Simulation summary

formula  system  theory  result
Be/Si co-doped rocksalt AlN with 16.7% Be and 16.7% Si on the cation sites  stress-free, Al32Be8Si8N48 SQS supercell, one configuration  r2SCAN+rVV10  N effective coordination number 5.5; mean bond length around N 1.961 Å
zinc-blende phase of Al0.75Sc0.25N in which titanium substitutes for 8.33% of the cations and carbon for 8.33% of the anions  stress-free, Al32Sc12Ti4C4N44 SQS supercell, one configuration  r2SCAN+rVV10  N effective coordination number 3.9; mean bond length around N 1.945 Å; C effective coordination number 3.9; mean bond length around C 1.986 Å